Calculations on MgCaSrH₆ (P3m1, trigonal) with r2SCAN meta-GGA yield a ΘD (elastic) of 570.6 K.
Calculations on Ga₂PtLa (Cmcm, orthorhombic) with DFT (PBEsol) yield a D(E) averaged from about 0.2 eV below to about 0.2 eV above EF of 0.660 states/eV per atom.
Calculations on SrCu2GeS4 (P3221) (+4.5% uniaxial strain along [11-20], other dimensions held) with HSE06 hybrid DFT yield a calculated lowest direct bandgap of 2.344 eV.
Calculations on AlSc₆N₇ (I4/mmm, tetragonal) (3 GPa) with HSE06 hybrid DFT yield a calculated band-gap energy of 0.95 eV.
Calculations on MnLiTl₂H₆ (P3̄m1, trigonal) (2 GPa) with r2SCAN meta-GGA yield a magnetic moment of 0.20 μB per atom.
With BEEF-vdW, we obtain for KCN (R3m) (remark: doubtful) an average electron effective mass of 0.97 m0.
Calculations on Sn₃CdMg₂O₆ (Cm, monoclinic) with MACE-MPA-0 (machine-learned potential) yield an enthalpy of formation of -1.74 eV/atom.
Calculations on CoCaSb₂ (P4/nmm, tetragonal) (2 GPa) with DFT (PBEsol) yield a D(E) averaged from about 0.2 eV below to about 0.2 eV above EF of 0.544 states/eV per atom, a spin polarization P close to the Fermi level of 11.41 %, a maximum local spin moment of 0.577 Bohr magnetons and an orbital moment of the most magnetic element of 0.041 Bohr magnetons.